* (111) superlattice composed of the perovskites SrTiO<sub>3</sub> and SrSnO<sub>3</sub>, 3/1 cation-layer stacking, stress-free: HSE06 on r2SCAN+rVV10 geometries (remark: not checked against measurements) energy relative to 0.75 perovskite SrTiO3 + 0.25 perovskite SrSnO3 41.8 meV per formula unit